Task: estimate the r²SCAN result for ReAl₆ (Cmcm, No. 63).
Answer: bulk modulus B 122 GPa